DFT results

[MACE-MPA-0 (machine-learned potential)] In2Al5Sb7 (R3m): lowest optical phonon frequency at Γ (imaginary shown as negative) = 24.00 cm-1